Within HSE, a Ge vacancy near the interface of pseudomorphic Ge on Si(001) (5.1 Å into the Ge from interface 1, at a site bonded to 4 Ge) (remark: one site in one model; this method missed its lab check) is found to have a vertical charge transition level above the Ge VBM (charge 0 → -1) of 0.18 eV, a relaxation energy after the vertical transition from charge 0 to -1 of 0.11 eV, a vertical charge transition level above the Ge VBM (charge -1 → 0) of -0.04 eV, a relaxation energy after the vertical transition from charge -1 to 0 of 0.11 eV and a configuration-coordinate difference ΔQ between the 0 and -1 charge states of 3.1 amu^½ Å.
Within LC-ωPBE-D3(BJ)/SMD//B3LYP-D4, the reaction Si(OH)3-SiH2BH3⁻ + OH⁻ in water that cleaves the Si-Si bond (cluster model of B-doped silicon) (associative alternative to the lowest reaction path identified, at 1 M etchant with 3 more explicit waters) (remark: this method missed its lab check; continuum solvation is poor at so high a charge) is found to have a Gibbs free energy barrier at 25 °C (largest rise from the reactants or any preceding minimum) of 102.4 kJ/mol.
The band of the torsion of OH bonded to Si (mixed with the bend of MoH bonded to two N and O; the 2nd highest in wavenumber of 3 such; one mode per cell) at the reacting site after the step O-Mo(NMe2)3* → O-MoH(NMe2)2* + MeN=CH2 (earlier: Mo(NMe2)4 binds at O-H and loses NMe2 as HNMe2) on α-cristobalite SiO2(101) with 4.9 single silanols per nm² (1.6 nm² cell) was studied in GGA-PBEsol (remark: not checked against measurements; the product may have lower forms), where its infrared intensity I⊥ (per cell, field perpendicular to the surface plane) equals 0.0 km/mol.
Within DD-PBE0 on HSE06 geometries, Sc on Al's site next to interstitial N in wurtzite AlN (P63mc) (charge +1, spin 1, about Cs symmetry, nucleus: Al with 4 N at 1.83 to 1.86 Å, 1.83 Å from the atom with the most spin) (remark: the isotropic part lacks core polarization) is found to have an isotropic component of the aluminum-27 hyperfine interaction of 13.6 MHz and a b(²⁷Al) = (A∥ − A_iso)/2 of 4.76 MHz.
The reaction Sc* + F* + Hdmae(g) → Sc(dmae)* + HF(g) (dmae = 2-dimethylaminoethoxide) at a top Sc atom (originally bonded to 5 F) on ScF3(100) surface at its five-coordinated site (1.62 nm² surface cell) was studied in r2SCAN+rVV10 (remark: not checked against measurements; includes a rearrangement of the surface), where its reaction energy for uptake of the ligand equals -0.81 eV.
Within DD-RSH-CAM, a Cd atom occupying a C lattice site (Cd_C) in Si2CN4 (No. 41) is found to have a distance between Cd and its nearest neighbor N in the +4 charge state of 2.23 Å, a Cd displacement from the ideal lattice site, charge state +4 of 2.76 Å, a distance between Cd and its nearest neighbor N in the +3 charge state of 2.28 Å, a Cd displacement from the ideal lattice site, charge state +3 of 2.49 Å, a distance between Cd and its nearest neighbor N in the +2 charge state of 2.31 Å and a Cd displacement from the ideal lattice site, charge state +2 of 1.81 Å.
Gd-doped polar orthorhombic HfO2 (Pca2₁) with Gd on 6.25% of cation sites and charge-compensating vacancies on 1.56% of O sites (uniform cation-plane-crossing switching path through Pbcm (oxygen crosses), (111) film, ε_biax = +1%, one quasirandom Hf30Gd2O63 cell) was studied in r2SCAN+rVV10, where its average anion displacement during polarization switching, measured against the cations equals 0.721 Å and its effective charge of an anion over its travel equals -2.04 e.
Within r²SCAN, an O atom (bonded to 1 In and 2 Ga; 3.85 Å from the defect) at interstitial H (charge +1; as a hydroxyl; nearest metals Ga at 2.3 Å, Ga at 2.5 Å, In at 2.5 Å, Ga at 2.6 Å and Ga at 3.0 Å) in amorphous In-Ga mixed oxide with a molar In-to-Ga ratio of 1:5 (remark: such values missed their lab check; a learned potential made the glass) is found to have a ¹⁷O quadrupolar coupling constant C_Q of 4.86 MHz and an asymmetry parameter η of the electric field gradient tensor of 0.55.
Within DD-PBE0 on HSE06 geometries, the Li–Be complex (Li_Ga–Be_i) in GaN (charge +1, spin 1/2, about Cs symmetry, nucleus: Be with 3 N at 1.62 to 1.75 Å and 1 Li at 1.93 Å, part of the defect, 3.0 Å from the atom with the most spin) is found to have an isotropic hyperfine coupling constant for ⁹Be of 0.22 MHz, an axial component b of the beryllium-9 hyperfine tensor (A∥ = A_iso + 2b) of -0.29 MHz, a ⁹Be quadrupole coupling constant of 2.16 MHz and an integrated spin magnetization in the atom's Voronoi volume of -0.003 electrons.
Within HSE06 on r2SCAN+rVV10 geometries, antipolar orthorhombic (Pbca) Hf0.5Zr0.5O2 with uncompensated vacancies on 1.56% of the O sites (clamped to the polar phase's (111) plane at 0% biaxial strain, in its own lowest orientation, one quasi-random Hf16Zr16O63 cell) (remark: not checked against measurements) is found to have an offset of the highest occupied level from that of the polar Pca2_1 film, aligned at the anions of -0.03 eV and a conduction band edge relative to that of the polar Pca21 film, with levels aligned at the anions of -0.01 eV.
Within RPBE//rev-vdW-DF2, the reaction Ni(EtCp)2* → Ni(EtCp)* + (EtCp)* on Al/Ni-terminated NiAl(110) precovered with 2.4 (EtCp) per nm² (surface cell area 1.64 nm²) (remark: the layer rearranges into a higher form than its reference, and a lower one may exist; the search may have missed a lower arrangement of the layer; DFT didn't follow the whole path; the saddle is mainly another motion than the bond's breaking; the clean surface's value is doubtful) is found to have a ΔETS relative to the clean surface (gas-phase reference for both) of 3.30 eV.
Within RPBE on r2SCAN geometries, W substituting for Re at the I2 intrinsic stacking fault on (0001) in Re (No. 194) (remark: not checked against measurements) is found to have a segregation energy at the site closest to the fault plane (negative = bound) of -0.211 eV.
Within r²SCAN, cleavage along the (110) plane of SrTiO3 (No. 221) (cubic perovskite, a cut that splits one atomic plane's atoms between the two sides, O outermost on both sides) (remark: in r2SCAN the structure is unstable, or nearly so, even before it's strained; this cut was chosen for its relaxed work, and a flat one may break fewer bonds) is found to have a rigid decohesion energy at an opening of 0.15 Å of 0.143 J m⁻², a rigid decohesion energy at an opening of 0.3 Å of 0.489 J m⁻², a rigid decohesion energy at an opening of 0.45 Å of 0.933 J m⁻², a rigid decohesion energy at an opening of 0.55 Å of 1.250 J m⁻², a rigid decohesion energy at an opening of 0.6 Å of 1.410 J m⁻² and a rigid decohesion energy at an opening of 0.8 Å of 2.027 J m⁻².
Within rev-vdW-DF2, an ordered monolayer of the carboxylic acid C7HF5O2 (R-COOH → RCOO* + ½ H2, R = pentafluorophenyl) on bare Cu(100) substrate (areal density 3.16 nm⁻², 2-molecule supercell) (remark: this kind of calculation missed its lab check) is found to have a ML thickness (top atom of uncoated substrate to top atom of film, leaving out H) of 6.5 Å.
Within r2SCAN+rVV10 on rev-vdW-DF2 geometries, an ordered monolayer of the carboxylic acid C19H38O2 (R-COOH → RCOO* + ½ H2, R = octadecyl) on bare ZrN(100) (3.18 molecules per nm², 1 per cell) (remark: this kind of calculation missed its lab check; such changes were mostly too negative) is found to have a work function shift ΔΦ on coating of 0.26 eV.
Cleavage along the (01-12) plane of TaN (No. 187) (WC-type structure, cut between atomic planes 0.42 Å apart, with N outermost on one side and Ta on the other, reconstructed in a cell of 2.94 × 11.69 Å) was studied in RPBE on rescaled r2SCAN geometries (remark: not checked against measurements), where its relaxed W_sep (two-surface total, lowest-energy r2SCAN geometry found) equals 5.29 J m⁻².
An O atom (bonded to 3 In and 1 Ga; to 2 In and 1 Ga without the defect; 3.38 Å from the defect) at an O vacancy with one H 2.1 Å away (charge -1; as H on metal; the missing O was bonded to 3 In and 1 Zn; the metals nearest to the vacant site are Zn at 1.7 Å, In at 1.7 Å, In at 2.1 Å, In at 2.6 Å and Zn at 3.6 Å) in amorphous mixed oxide of indium, gallium and zinc in the atomic proportions 2:1:2 was studied in r²SCAN (remark: such values missed their lab check; a learned potential made the glass; it may ionize in a larger cell; metals trap two of the electrons, and in HSE06 such forms are almost never as stable as charge +1), where its ¹⁷O quadrupolar coupling constant C_Q equals 2.56 MHz and its asymmetry parameter η of the electric field gradient tensor equals 0.73.
layered hexagonal (held flat) GaN with Mg on 16.7% of the cation sites and Hf on 16.7% of the cation sites (clamped to the wurtzite phase's (0001) plane at -2% biaxial strain, one quasi-random Ga32Mg8Hf8N48 cell) was studied in HSE06 on r2SCAN+rVV10 geometries (remark: not checked against measurements), where its ΔEv (Ev minus that of the wurtzite film, anion-referenced) equals 0.33 eV and its ΔEc (conduction-band edge minus that of the wurtzite film, anion-referenced) equals 0.13 eV.
Within HSE, interstitial Zn (Zn_i) in Ge (at the measured lattice, charge +1, spin 1/2, about Td symmetry, nucleus: Ge with 4 Ge at 2.45 to 2.51 Å and 1 Zn at 2.57 Å, 2.57 Å from the atom with the most spin, mean of 4 alike) (remark: probably depends on the cell's size; the isotropic part lacks core polarization) is found to have a ⁷³Ge Fermi contact hyperfine interaction of -32.9 MHz and a ⁷³Ge dipolar hyperfine constant T (A∥ = a_iso + 2T) of 0.34 MHz.
the reaction MoO2Cl2* → MoO2Cl* + Cl* on Mo(110) precovered with 14.3 Al per nm² (1.12 nm² cell) was studied in rev-vdW-DF2, where its Mo-Cl separation at the saddle point for the dissociating bond equals 2.72 Å, its imaginary frequency of the transition state (magnitude, rigid slab) equals 27 1/cm, its net QTAIM charge on the adsorbate in the transition state equals -3.89 e and its zero-point energy contribution to the forward activation barrier equals -0.01 eV.
Within GGA-PBEsol, the band of the twist of NH2 bonded to two Hf (one mode per cell) at the reacting site after the step N-H* + MoO2Cl2 → N-MoO2Cl* + HCl on amine-functionalized monoclinic HfO2(001) (3.8 bridging NH2 per nm², 3.8 bridging OH per nm²) (cell area 1.1 nm²) (remark: such values missed their lab check in r2SCAN+rVV10; the product may have lower forms) is found to have a harmonic vibrational frequency of 672 1/cm.
Within r²SCAN, an O atom (bonded to 4 Zn; 2.40 Å from the defect) at interstitial H (charge -1; as H on metal; nearest metals Zn at 1.6 Å, In at 1.9 Å, Zn at 2.4 Å, Zn at 2.5 Å and Ga at 2.9 Å) in amorphous mixed oxide of indium, gallium and zinc in the atomic proportions 2:1:3 (remark: not checked against measurements; a learned potential made the glass; usually not the lowest form at this charge; without the cell's charged background, about 0.2 eV higher per unit of positive charge; with the core hole its sign may differ) is found to have an O 1s XPS binding energy shift (initial-state approximation) referenced to the mean of all O sites in the defect-free film of -0.18 eV and an O 1s binding energy shift in the initial-state approximation, relative to the same atom without the defect of -0.25 eV.
Within rev-vdW-DF2, indiffusion of atomic hydrogen at the aluminum/ruthenium-terminated RuAl(110) surface (H areal density 1.3 nm⁻², initial state: most stable surface site, final state: most stable subsurface site no deeper than 2.15 Å) (remark: not checked against measurements) is found to have an overall ΔE‡ (no ZPE correction) of 1.01 eV, a zero-point energy (ZPE) contribution to the activation barrier of -0.03 eV and a preexponential factor A at 300 °C of 8.4e+12 s⁻¹.
Within G₀W₀@r2SCAN + r2SCAN+rVV10 relaxation energies, a P atom occupying a Mg lattice site (P_Mg) in MgZnSe2 (No. 115) (alloy with ordered site occupancies) (remark: an unsure finite-size correction; a charge may not be stable; the host's gap may be too narrow; not converged with the cell's size; not checked against measurements) is found to have a (3+/2+) level relative to the valence band maximum of 0.82 eV.